First-principles data

Sc2TiRu3Si3 (Amm2) | PET-MAD-S 1.6 (machine-learned potential) | bulk modulus B_0: 163 GPa
GaCu3S4 (I-42m) | hybrid DFT (HSE06) | frequency of the lowest Γ-point optical mode (negative values denote imaginary frequencies): 93.61 cm⁻¹
β-gallium monoselenide, 1 GPa | r2SCAN+D3(BJ) | length of lattice vector a: 3.732 Å | c: 15.79 Å | density ρ: 5.186 g cm⁻³ | average nearest-neighbor distance: 2.433 Å | shortest center-to-vertex distance in the Ga coordination polyhedron: 2.419 Å | longest Ga bond length in the first coordination shell: 2.447 Å; vs experimental value: GaSe (hexagonal, P63/mmc) at ambient pressure: a = 3.755, c = 15.94 Å, density 5.03 g/cm³
Hg2Cd3Se4Te (Cm) | MACE-MPA-0 (machine-learned potential) | bulk modulus B_0: 38 GPa